First-principles data

RPBE gives tungsten solute at the Σ11[1-10](113) symmetrical tilt grain boundary in face-centered cubic iridium (1 solute atom per 0.86 nm²) (remark: the same calculation in r2SCAN missed its lab check) a solute binding energy at the most stable site relative to a substitutional site in bulk Ir, negative if bound of -0.05 eV.